{"formula": "ScHfFe2", "sg": "Fm-3m", "xc": "r²SCAN", "mean Bader charge (Sc) [e]": 1.41, "mean Bader charge (Hf) [e]": 1.03, "mean Bader charge (Fe) [e]": -1.22}
{"formula": "LaMgIr4", "sg": "F-43m", "xc": "r²SCAN", "mean Bader charge (La) [e]": 1.51, "mean Bader charge (Mg) [e]": 1.64, "mean Bader charge (Ir) [e]": -0.79}
{"formula": "SrCu2Au4", "sg": "I4/mmm", "xc": "r²SCAN", "mean Bader charge (Sr) [e]": 1.44, "mean Bader charge (Cu) [e]": 0.27, "mean Bader charge (Au) [e]": -0.49}
{"formula": "NbRuRhGa", "sg": "I-4m2", "xc": "r²SCAN", "mean Bader charge (Nb) [e]": 1.37, "mean Bader charge (Ru) [e]": -0.79, "mean Bader charge (Rh) [e]": -0.87, "mean Bader charge (Ga) [e]": 0.28}
{"formula": "RaBi2Nb2O9", "sg": "Fmm2", "xc": "r²SCAN", "mean Bader charge (Ra) [e]": 1.62, "mean Bader charge (Bi) [e]": 1.97, "mean Bader charge (Nb) [e]": 2.82, "mean Bader charge (O) [e]": -1.25}
{"formula": "ZrNF", "sg": "R-3m", "xc": "r²SCAN", "mean Bader charge (Zr) [e]": 2.51, "mean Bader charge (N) [e]": -1.67, "mean Bader charge (F) [e]": -0.83}
{"formula": "Sr2CoPdO5", "sg": "Cmc21", "xc": "r²SCAN+U", "mean Bader charge (Sr) [e]": 1.59, "mean Bader charge (Co) [e]": 1.29, "mean Bader charge (Pd) [e]": 1.35, "mean Bader charge (O) [e]": -1.16}
{"formula": "C2H3CuN4", "sg": "P21/c", "xc": "r²SCAN+rVV10", "mean Bader charge (Cu) [e]": 0.67, "mean Bader charge (C) [e]": 1.31, "mean Bader charge (N) [e]": -1.06, "mean Bader charge (H) [e]": 0.32}
{"formula": "Li2B2Se5", "sg": "C2/c", "xc": "r²SCAN", "mean Bader charge (Li) [e]": 0.89, "mean Bader charge (B) [e]": 0.85, "mean Bader charge (Se) [e]": -0.70}
{"formula": "Y2AgBiO6", "sg": "R3", "xc": "r²SCAN", "mean Bader charge (Ag) [e]": 0.62, "mean Bader charge (Y) [e]": 2.27, "mean Bader charge (Bi) [e]": 2.52, "mean Bader charge (O) [e]": -1.28}
{"formula": "UFe2Al10", "sg": "Cmcm", "xc": "r²SCAN", "mean Bader charge (U) [e]": 1.10, "mean Bader charge (Fe) [e]": -3.51, "mean Bader charge (Al) [e]": 0.59}
{"formula": "Ta7Mo", "sg": "Pmmm", "xc": "r²SCAN", "mean Bader charge (Ta) [e]": 0.09, "mean Bader charge (Mo) [e]": -0.65}